Simulation summary

Cr2CaSrO8 (I-4m2) by PET-MAD-S 1.6 (machine-learned potential) → bulk modulus B 71 GPa